DFT results

Substitutional Rh on the Te site (Rh(Te)) in α-tellurium dioxide (P41212) was studied in r2SCAN with HSE06 band edges (remark: a further charge may be stable; the carriers may be the host's own; a charge may not be stable), where its max. stable charge state q equals 4 e and its lowest thermodynamically stable charge state equals -5 e.

Within rev-vdW-DF2, atomic Cl adsorbate on Si-terminated CoSi2(111) with a preadsorbed Cl density of 9.0 per nm² (1.12 nm² cell) (remark: this method missed its lab check on clean surfaces; the surface itself rearranges; the layer rearranges into a higher form than its reference, and a lower one may exist; may include a further rebuilding of the surface) is found to have a binding energy to the surface (negative if bound) of -2.41 eV and a change in adsorption energy relative to the clean surface (positive = weaker binding) of 0.82 eV.

SiH3CH3 on CO-precovered (9.7 nm⁻²) Si-terminated tetragonal MoSi2(112) (1.24 nm² cell) was studied in RPBE//rev-vdW-DF2 (remark: the same calculation in rev-vdW-DF2 missed its lab check on clean surfaces; the surface itself rearranges; the layer rearranges into a lower form than its reference; an adsorbed state may be short-lived; the layer has a lower arrangement that the search missed; may include a further rebuilding of the surface), where its binding energy to the surface (negative if bound) equals 0.11 eV and its change in adsorption energy relative to the clean surface (positive = weaker binding) equals -0.03 eV.

Within PW6B95-D3(BJ)//ωB97X-D3(BJ), the gas-phase activation of NH3 by Cu(acac) to give the oxidative addition product CuH(acac)(NH2) (acac: acetylacetonate) (remark: the same calculation in ωB97M-V missed its lab check on activation energies) is found to have an activation enthalpy at 298 K relative to the separated reactants on the triplet surface of 242.6 kJ mol⁻¹.

A Zn atom (bonded to 4 O; 2.05 Å from the defect) at an O vacancy with one H 4.0 Å away (charge -1; as H on metal; the missing O was bonded to 4 Zn; the metals nearest to the vacant site are In at 1.9 Å, Zn at 2.0 Å, Zn at 2.0 Å, Zn at 2.0 Å and In at 3.2 Å) in non-crystalline In-Zn oxide of metal composition In:Zn = 1:5 was studied in r2SCAN meta-GGA (remark: not checked against measurements; a learned potential made the glass; it may ionize in a larger cell; metals trap two of the electrons, and in HSE06 such forms are almost never as stable as charge +1; without the cell's charged background, about 0.2 eV higher per unit of positive charge; with the core hole its sign may differ), where its Zn 1s BE shift (initial state only) vs. mean Zn BE of the defect-free film equals 0.27 eV and its ΔEB(Zn 1s, initial state) with respect to the same site in the defect-free cell equals 0.19 eV.

zinc blende Al0.67Sc0.33N with Zn on 4.17% of the cation sites and Si on 4.17% of the cation sites (stress-free, one quasi-random Al28Sc16Si2Zn2N48 cell) was studied in r2SCAN meta-GGA (remark: not checked against measurements), where its total energy relative to the wurtzite structure equals 89.9 meV per formula unit.

An O atom (bonded to 1 Si at 1.60 Å and 1 Hf at 1.93 Å with an angle of 130°; 2.8 Å from the defect's centre; 2.4 Å into the amorphous SiO2 from the SiO2/HfO2 interface nearest the channel's lower face) at interstitial H (charge -1; 2.0 Å into the amorphous SiO2 from the Si0.75Ge0.25/SiO2 interface at the channel's lower face) in a stack of HfO2/SiO2 on s-Si0.75Ge0.25(001) (pseudomorphic to Si) was studied in PBEsol ΔSCF on HSE06 geometries (remark: atoms' shifts narrowly missed their lab check; one small model of the interface; the alloy is an ordered stand-in; atoms move off their sites), where its XPS binding-energy shift of O 1s from the same atom's defect-free value equals -0.34 eV, its initial-state contribution to the O 1s core-level shift relative to the same atom without the defect equals -0.45 eV and its final-state relaxation contribution to the O 1s BE shift vs. the same atom with no defect equals 0.11 eV.

Within HSE06 hybrid DFT, a defect pair of interstitial H and substitutional Ga on the Si site (H(i)–Ga(Si)) in 4H-silicon carbide (on the quasi-cubic site of Si, net spin 1 μB at charge -1 and 0 μB at charge -2) (remark: one charge is never the lowest (negative U); the pair isn't bound at some charges; such values missed their lab check) is found to have an emission bandwidth at 0 K for electron capture by a center of charge -1 of 0.57 eV and a luminescence band width at 0 K for capture of a hole by the defect with charge -2 of 0.48 eV.

zb-ZnO:La with La on 12.5% of cation sites and compensating cation vacancies on 6.25% (stress-free, one quasi-random Zn39La6O48 cell) was studied in r2SCAN meta-GGA (remark: the same calculation in HSE06 missed its lab check), where its computed bandgap (counting any defect levels) equals 1.73 eV.

The band of the C-H stretch of CH3 bonded to N (the lower in wavenumber of 2 such; one mode per cell) at the reacting site after the step SiMe3(NMe2) → SiMe3* + NMe2* on Mo(110) with O occupying threefold hollows at half-monolayer coverage, (2×1) (1.1 nm² cell) was studied in r2SCAN+rVV10 (remark: not checked against measurements; the product may have lower forms), where its IR intensity per cell with the field normal to the surface equals 4.5 km/mol.

Within r2SCAN-D4/SMD//B3LYP-D4, aqueous In-O scission with F⁻ as the etching species (InCl2(H2O)-OIn(OH)2(H2O) cluster for In2O3) (3 further explicit waters, etchant at 1 mol/L, a path on which the metal first binds the new group) (remark: this method missed its lab check; includes the metal's uptake of water; the metal may hold too few waters; forms with a further bridge, which can be much lower, were left out) is found to have a Gibbs energy change ΔG for forming the prereaction complex from the separated reactants at 25 °C of -60.9 kJ mol⁻¹, an activation free energy from the separated reactants to the first transition state (In–F bond formation) at 25 °C of -27.0 kJ mol⁻¹, a Gibbs free energy of the intermediate (bond intact, new non-water ligand on the metal) relative to the separated reactants at 25 °C of -68.9 kJ mol⁻¹, a Gibbs free energy of TS2 (In–O bond cleavage) relative to the separated reactants at 25 °C of -28.2 kJ mol⁻¹ and a ΔG of the product complex vs. separated reactants (25 °C) of -38.5 kJ mol⁻¹.

a bilayer of GaSe-type Ga2SSe (S-Ga-Ga-Se from the bottom) in AbbA CbbC stacking (sites lettered from the bottom, anions in capitals) was studied in r2SCAN+rVV10 (remark: not checked against measurements), where its computed bandgap equals 2.13 eV.

Zn on Ni's site in Ni3Si (Pm-3m) (rich limits set by the pure elements or spontaneous vacancies, ignoring other compounds) was studied in r2SCAN meta-GGA (remark: not checked against measurements), where its Zn impurity formation energy in the Ni-rich limit, referenced to bulk Zn equals 0.34 eV and its Zn impurity formation energy in the Si-rich limit, referenced to bulk Zn equals -0.24 eV.

Substitutional Fe on the Ge site (Fe(Ge)) in rutile germanium oxide (P42/mnm) (charge +1, spin 3/2, about D2h symmetry) was studied in HSE06 hybrid DFT, where its total iron spin population equals 2.87 electrons, its total germanium spin population equals 0.03 electrons and its total oxygen spin population equals 0.10 electrons.

Within rev-vdW-DF2, Al(CH3) on Al/Rh-terminated RhAl(110) in the presence of preadsorbed phosphorus (5.9 × 10¹⁴ atoms/cm²) (1.01 nm² cell) (remark: the surface itself rearranges) is found to have a net adsorbate charge (Bader partitioning of the electron density) of 1.32 e, an adsorbate-induced work function change of -0.04 eV and a largest harmonic frequency of the adsorbed species of 3011 cm^-1.

The removal of one surface atom as Nb(g) on Nb(110) surface carrying 3.3 adsorbed nitrogen atoms per nm², with no termination before adsorption (0.92 nm² cell) was studied in rev-vdW-DF2//r2SCAN+rVV10 (remark: not checked against measurements; an upper bound), where its ΔE_removal at the most favorable site found, with any ligands drawn from the surface equals 8.56 eV.